Simulation summary

1. ordered AlAs$_{0.6}$Sb$_{0.4}$ (Cm), (010) face, 8.3-Å-thick slab: HSEsol E$_{vac}$ − E$_{VBM}$ 5.60 eV
2. RbNa$_2$Bi (Fm$\bar{3}$m), (110) face, 14.1-Å-thick slab: HISS E$_{vac}$ − E$_{VBM}$ 3.23 eV
3. GaSiO$_3$ (P$\bar{3}$1m), (11$\bar{2}$0) face, 9.4-Å-thick slab: TASK E$_{vac}$ − E$_{VBM}$ 7.70 eV
4. ordered Mg$_{0.2}$Zn$_{0.8}$Se (I$\bar{4}$), (100) face, 13.5-Å-thick slab: r²SCAN E$_{vac}$ − E$_{VBM}$ 5.99 eV
5. Mg$_2$Cr$_2$O$_7$ (C2/m), (110) face, 14.8-Å-thick slab: PBEsol E$_{vac}$ − E$_{VBM}$ 4.92 eV
6. ordered Hf$_{0.4}$Zr$_{0.2}$Ti$_{0.4}$S$_2$ (C2/m), two-dimensional (2D) nanosheet, 1-layer slab: rev-vdW-DF2 E$_{vac}$ − E$_{VBM}$ 6.28 eV
7. Pb$_2$CdSn$_2$S$_5$ (R$\bar{3}$m), (11$\bar{2}$0) face, 8.1-Å-thick slab: LDA E$_{vac}$ − E$_{VBM}$ 4.81 eV
8. Rh$_2$WO$_6$ (P4$_2$/mnm), (001) face, 4.5-Å-thick slab: rMS-RPBEl E$_{vac}$ − E$_{VBM}$ 4.51 eV